Crystal; Symmetry; Case; Theory; Remark; Result
gaseous PhNO2; -; name: nitrobenzene; binary-encounter-Bethe (BEB) theory on Hartree-Fock orbitals with an ωB97M-V threshold; not checked against measurements; "total electron-impact ionization cross section Q_ion(100 eV) 14.9 Å²; total electron-impact ionization cross section Q_ion(200 eV) 12.4 Å²; total electron-impact ionization cross section Q_ion(500 eV) 7.53 Å²; total electron-impact ionization cross section Q_ion(1000 eV) 4.64 Å²"
aqueous Ga(OH)F(H2O)-OGa(OH)2(H2O) + HF + H3O⁺ reaction (Ga–O cleavage, Ga2O3 cluster model); -; 3 extra explicit H2O, [preassociated etchant] = 1 M, via initial coordination of the entering group to the metal; ωB97M-V/C-PCM//B3LYP-D4; "this method missed its lab check; the change with temperature is unreliable; the metal has fewer neighbors than in many solids, so may react far more easily than its film; the metal may hold too few waters; ωB97M-V's barriers on metals are below measured ones; forms with a further bridge, which can be much lower, were left out"; common logarithm of the transition-state theory (TST) rate per bond per second with 1 molar pre-associated etchant at 80 °C 1.9
methylated amorphous SiO2 with 2.8 × 10¹⁴ Si-CH3/cm² and 1.4 × 10¹⁴ OH/cm² (SiOCH model); -; inhibitor layer of trimethoxy(phenyl)silane (bound by SiPh(OMe)3 + H* → SiC8H11O2* + CH4O), supercell area of 1.45 nm²; ωB97M-V//r2SCAN+rVV10; "r2SCAN+rVV10 missed its lab check on layers' densities and losses; another form might fill its gaps; one patch of a glass that a learned potential made; the slab may have a lower form; this layer may not form"; "reaction energy per additional molecule on increasing the coverage from 0 to 0.7 nm⁻² -0.82 eV; reaction energy per additional molecule on increasing the coverage from 0.7 to 1.4 nm⁻² 0.34 eV"
C; Fd-3m; Na on C's site, neutral, 3 unpaired electrons; HSE06; "from a small supercell, whose images affect the defect strongly; rough, as an atom is too loosely held to be harmonic"; "radial force constant kr between Na and each of its 3 nearest C neighbours 19.9 eV/Å²; spring constant along the line from sodium to the 4th closest carbon atom 18.9 eV/Å²"
WSi2; I4/mmm; chemical (antisite) disorder, S_LRO = 0.90, versus 1 for the ordered crystal and 0 for random site occupancy; r2SCAN on PBEsol geometries; -; "approximate W share of the projected DOS at the Fermi level 76 %; approximate Si share of the projected DOS at the Fermi level 24 %"
TiN; Fm-3m; chlorine trapped by the nitrogen vacancy; RPBE on rescaled r2SCAN geometries; "not checked against measurements; the small cell strains the interstitial, raising its energy"; "base-10 logarithm of the number of vacancies per host atom needed to bind half of the chlorine atoms at 100 °C -83.7; base-10 logarithm of the number of vacancies per host atom needed to bind half of the chlorine atoms at 400 °C -46.0; base-10 logarithm of the number of vacancies per host atom needed to bind half of the chlorine atoms at 800 °C -28.5"
AlN (10-10) facet with one Al–NH2 bond per top Al and one N–H bond per top N; -; "reaction N-AlMe2* + N → N-AlMe(CH2)* + NH (hydrogen abstraction by a radical; following N-H* + AlMe3 → N-AlMe2* + CH4; the grafted Al is bonded to one N and one NH2 of the surface), simulation cell of area 0.93 nm²"; HSE06-D3(BJ)//r2SCAN+rVV10; not checked against measurements; "ΔE‡ relative to the adsorbed reactants 0.75 eV; ΔETS (vs. separated reactants) 0.67 eV; reverse barrier from the adsorbed products 0.14 eV; overall activation energy (maximum energy increase from any state to any later state, including desorption) 0.75 eV"
bare α-Al2O3(0001); -; recoil ejection of O from the surface, kick 25° from the outward normal at a random open azimuth to the O atom, which has 3 O-Al bonds to the surface and lies 0.14 Å below the highest atom, 1.37 nm² cell at 0 K, one trajectory after a recoil of 14.09 eV; r2SCAN molecular dynamics; -; "outward normal displacement of O at t = 4.92 fs 0.57 Å; outward normal displacement of O at t = 9.47 fs 1.06 Å; outward normal displacement of O at t = 14.58 fs 1.54 Å; outward normal displacement of O at t = 20.47 fs 2.02 Å; outward normal displacement of O at t = 28.18 fs 2.57 Å; outward normal displacement of O at t = 35.47 fs 3.03 Å"
gas-phase reaction Cu(hfac)2 → Cu(hfac)(CF3) + CF3C(O)CHCO; -; hfac: hexafluoroacetylacetonate; optB88-vdW//PBE0-D3(BJ); not checked against measurements; ΔrH(298 K) 204.4 kJ mol⁻¹
gas-phase reaction SnH3I → SnH2I + H; -; -; a collision-limit estimate on CCSD(T)//PBE0-D3(BJ); not checked against measurements; "common logarithm of an upper bound on the high-pressure-limit rate constant in s⁻¹ at 200 °C -16.8; common logarithm of an upper bound on the high-pressure-limit rate constant in s⁻¹ at 300 °C -10.9; common logarithm of an upper bound on the high-pressure-limit rate constant in s⁻¹ at 400 °C -6.7"
amorphous InGaZnO4 of low density (5.53 g/cm³); -; "O atom (bonded to 2 In and 1 Ga; to 3 In and 1 Zn without the defect; 2.13 Å from the defect) at an O vacancy (charge +2; the missing O was bonded to 3 In and 1 Ga; nearest metals In at 1.7 Å, Ga at 2.5 Å, In at 2.5 Å, In at 2.6 Å and Zn at 3.0 Å)"; HSE06 on r2SCAN geometries; "such values missed their lab check; a learned potential made the glass; includes a lasting rearrangement of the glass"; nuclear quadrupole coupling constant C_Q of ¹⁷O 2.20 MHz
O_i in a-In-Ga-Zn-O (In:Ga:Zn = 10:1:1); -; charge state -1, O–In bond lengths 2.28, 2.36 and 2.47 Å; r²SCAN; "a learned potential made the glass; a lower form of another sort isn't counted"; Bader partial charge on that oxygen -0.82 e
monoclinic HfO2(-111) fluorinated to 18.3 F atoms/nm²; -; "C atom (in C2H6, which has no bond to the surface; bonded to 3 H and C; one of 2 alike) of reacted AlMe3 (split into CH3Al (on F) and C2H6 (with no bond to the surface)), adsorbate coverage of 0.76 per nm²"; r2SCAN+rVV10; "the surface is metastable, as it has a lower form; other products may be lower"; "r(C-H) 1.09 Å; d(C–C) 1.52 Å; height h above the top non-H atom of the adsorbate-free slab 1.8 Å"
aqueous reaction H3PO4 + H8O13Si8 (SMILES O[Si]12O[SiH]3O[SiH]4O[SiH]5O[SiH](O3)O[SiH](O[SiH](O5)O[SiH](O4)O1)O2) → H11O17PSi8 (SMILES O=P(O)(O)O[Si]1(O)O[SiH]2O[SiH]3O[SiH](O)O[SiH]4O[SiH](O3)O[SiH](O2)O[SiH](O4)O1); -; in pure water, 1 M undissociated molecules, continuum solvation only; LC-ωPBE-D3(BJ)/SMD//B3LYP-D4; checked against only a few measurements; Gibbs free energy of reaction at 25 °C 24.0 kJ mol⁻¹
Ir(111), with a quarter layer of O in fcc hollows (2×2); -; "C atom (bonded to 3 H and C; one of 3 alike) of intact adsorbed AlEt3, coverage 0.98 per nm²"; PBEsol ΔSCF on r2SCAN+rVV10 geometries; "not checked against measurements; at best metastable, as a reacted form is lower"; core-level C 1s binding-energy shift (relative to C bonded to 3 H and C in gaseous AlEt3, after adding the adsorbate-free surface's work function) -1.27 eV
gas-phase reaction Nb(OtBu)5 + NH3 → Nb(NH2)(OtBu)4 + tBuOH; -; -; ωB97M(2)//PBE0-D3(BJ); "not checked against measurements; the saddle lies below the separated products; the barrier from the reactants' complex may be much higher"; one-step activation enthalpy at 298 K relative to the separated reactants 17.9 kJ mol⁻¹